DFT results

At the vdW-DF2 level, a neutral Sb vacancy (site 3 of 5) in In5Ga2As2Sb5 (space group R3m) (42-atom cell) shows a density of electronic states g(E) within roughly 0.4 eV on either side of the Fermi level of 0.132 states/eV per atom.

At the OFR2 level, B4CrMo3 (space group Cm) shows a theoretical band gap of 0.0 eV.